Computed values

Calculations on a Mg_Si-Si_C pair in 4H-silicon carbide (4H polytype, charge +1, spin 1/2, on the hexagonal site of Si and the quasi-cubic site of C, about Cs symmetry, nucleus: C with 4 Si at 1.88 to 1.90 Å, 3.24 Å from the atom with the most spin, mean of 2 alike) with r²SCAN on HSE06 geometries (remark: this charge is never the stable one; in a test radical the isotropic part was over 25% off the all-electron value) yield a ¹³C isotropic hyperfine parameter a_iso of 27.1 MHz and a b(¹³C) (where A∥ = a + 2b) of 6.61 MHz.